First-principles data

[r2SCAN] tetragonal Pd6AlGe (palladium aluminum germanide) (P4/mmm): average volume per atom = 14.6 Å3/atom
[r²SCAN+rVV10] tetragonal Sb2OS2 (P4/nmm): electron DOS effective mass = 2.9 m_e, electron effective density of states (Nc) at 300 K = 1.3e+20 cm^-3, energy separation to the next conduction band = 0.00 eV, hole mass = 0.049 m_e, density of states effective mass of holes = 0.47 m_e, effective valence band density of states (300 K) = 8.1e+18 cm^-3
[r²SCAN+rVV10] monoclinic SeS (C2): C46 = -0.1 GPa
[r²SCAN+rVV10] CsAlP2TeS6 (C2): principal component of the electric field gradient at the cesium site = -5.87 ×10²¹ V/m², EFG asymmetry parameter η at the Cs site = 0.62, magnitude of C_Q(Cs) = 0.487 MHz, highest zero-field quadrupole resonance frequency of the Cs nuclei = 0.100 MHz, principal component of the electric field gradient at the aluminum site = -0.62 ×10²¹ V/m², EFG asymmetry parameter η at the Al site = 0.48
[r2SCAN] monoclinic La2Co2Ga2C (lanthanum cobalt gallium carbide) (C2/m) (remark: With all its spins parallel, the crystal lies 25 meV per spin above this order in r2SCAN, which is far less than in the model. So its spins don't follow the model, and none of these values can be relied on): average spin moment per Co atom including induced moments = 0.72 Bohr magnetons
[r²SCAN+U] triclinic CoSbP2O8 (P-1): size of the spin moment per cobalt atom with spin-orbit interaction included = 2.54 Bohr magnetons
[r2SCAN] orthorhombic Lu-Cu-Ga compound Lu3Cu3Ga8 (Immm): unscreened Drude ħω_p = 3.21 eV, minimum principal-axis bare plasma energy ħω_p,min = 3.09 eV, lowest-energy plasmon = 14.84 eV, solar absorptance at zero transmittance = 39 %, light transmittance τ_v of a 10 nm layer = 15 %, spectral width of the indefinite-permittivity range = 0.00 eV
[r2SCAN] monoclinic Mg-Zn-Ga compound Mg2Zn3Ga2 (C2/m): interband imaginary permittivity ε″ at 0.5 eV = 59, interband imaginary permittivity ε″ at 0.75 eV = 45, interband imaginary permittivity ε″ at 1 eV = 46, interband imaginary permittivity ε″ at 1.25 eV = 52, interband imaginary permittivity ε″ at 1.5 eV = 39, interband imaginary permittivity ε″ at 2 eV = 27
[r²SCAN shifted to the HSE06 gap] monoclinic Ir3Ba2SbO12 (C2): zero-frequency electronic refractive index = 3.03, electronic dielectric constant = 9.17, RI at 589 nm = 3.42, optical anisotropy Δn in the long-wavelength limit = 0.796, Δn(589 nm) = 1.592, optical absorption edge at 1 μm⁻¹ (direct transitions only) = 1.42 eV
[r2SCAN] LaAgSi (P63mc): principal component of the electric field gradient at the silicon site = -1.44 ×10²¹ V/m², EFG asymmetry parameter η at the Si site = 0.00
[r²SCAN+rVV10] monoclinic AuTlBr2Cl2 (C2/c): mean net atomic charge of Tl from Bader analysis = 0.77 e, mean net atomic charge of Au from Bader analysis = 0.67 e, mean net atomic charge of Br from Bader analysis = -0.29 e, mean net atomic charge of Cl from Bader analysis = -0.43 e
[r²SCAN + spin-orbit coupling] Cs4AuHCl2 (P2/m): valence-band spin-splitting energy = 0.00 meV, coefficient α of the SOC-induced valence-band spin splitting = 0.00 eV Å, spin splitting of the conduction band = 0.00 meV, conduction band spin splitting parameter α_c = 0.00 eV Å